monoclinic Mg2Rb2SnTe4 [C2/m] by r2SCAN → mean distance d_avg of the 8 nearest atoms from the Rb site 3.861 Å